Simulation summary

When NbHfC₂ (R-3m) (+2% (11-20) biaxial strain) is calculated with HSE06 hybrid DFT, the calculated VBM–CBM gap is 0.0 eV.